First-principles data

Q: What does r²SCAN give for CoSiTa [No. 62]?
A: The compression modulus is 253 GPa.

Q: What does r²SCAN give for Fe₃Mn₂Si [No. 194]?
A: The compression modulus is 126 GPa.

Q: What does r²SCAN give for FLaRuSi [No. 129]?
A: The compression modulus is 113 GPa.

Q: What does r²SCAN give for HfTa₂ [No. 139]?
A: The compression modulus is 152 GPa.

Task: estimate the r²SCAN result for C₇Pa₃Y₂ [No. 139].
Answer: compression modulus 156 GPa

As measured, Zr2Ni (I4/mcm) has a bulk modulus of 119 GPa (CuAl2 (C16) type, extrapolated to 0 K).
Task: estimate the r²SCAN result for C16 Zr2Ni [I4/mcm].
Answer: compression modulus 123 GPa

Q: What does GGA-PBEsol give for SiWZr [No. 189]?
A: The compression modulus is 201 GPa.

Task: estimate the r²SCAN result for TeZr₂ [No. 194].
Answer: compression modulus 96 GPa

Q: What does r²SCAN give for AlRh₄Ti [No. 139]?
A: The compression modulus is 237 GPa.

Q: What does GGA-PBEsol give for B₂C₄Y [No. 63]?
A: The compression modulus is 174 GPa.

Q: What does r²SCAN give for B₃Hf₁₈Mo₈ [No. 12]?
A: The compression modulus is 152 GPa.

Task: estimate the r²SCAN result for Al₄C₅Zr₂ [No. 166].
Answer: compression modulus 193 GPa